First-principles data

formula; system; theory; remark; result
gas-phase reaction Zn(acac)2(NMe3) → Zn(acac)2 + NMe3; acac: acetylacetonato; r2SCAN-D4//PBE0-D3(BJ); not checked against measurements; bond dissociation enthalpy at 298 K 49.1 kJ/mol
gas-phase reaction TaEt3 → TaEt2 + Et; -; ωB97M(2)//PBE0-D3(BJ); a ground state's spin is unsure; bond dissociation enthalpy at 298 K 279.2 kJ/mol
gas-phase reaction Ta(NEt)Me3 → Ta(NEt)Me2 + Me; -; ωB97M-V//PBE0-D3(BJ); -; "bond dissociation enthalpy at 298 K 341.3 kJ/mol; Gibbs energy of reaction at 298 K and 1 bar 297 kJ/mol; Gibbs energy of reaction at 500 K and 1 bar 265 kJ/mol; Gibbs energy of reaction at 700 K and 1 bar 234 kJ/mol"
gas-phase reaction VCl3(OH) → VCl3 + OH; -; CCSD(T)//PBE0-D3(BJ); "not checked against measurements; the program warned about an electronic state"; bond dissociation enthalpy at 298 K 373.0 kJ/mol
gas-phase reaction GeCl4(NCMe) → GeCl4 + MeCN; NCMe: acetonitrile; CCSD(T)//PBE0-D3(BJ); "not checked against measurements; a ligand is only loosely held"; bond dissociation enthalpy at 298 K 7.5 kJ/mol
gas-phase reaction CoCp(CO)(SMe2) → CoCp(SMe2) + CO; -; PBE0-D3(BJ); "this method missed its lab check; a ground state's spin is unsure"; "bond dissociation enthalpy at 298 K 128.3 kJ/mol; reaction entropy at 298 K and 1 bar 185 J/(mol K)"
gas-phase reaction Hf(OMe)4(PH3) → Hf(OMe)4 + PH3; -; ωB97M-V//PBE0-D3(BJ); not checked against measurements; "bond dissociation enthalpy at 298 K 11.8 kJ/mol; Gibbs energy of reaction at 298 K and 1 bar -22 kJ/mol; Gibbs energy of reaction at 500 K and 1 bar -47 kJ/mol; Gibbs energy of reaction at 700 K and 1 bar -70 kJ/mol"
the gas-phase reaction ReO3Br → ReO3 + Br; -; CCSD(T)//PBE0-D3(BJ); -; bond dissociation enthalpy at 298 K 343.8 kJ/mol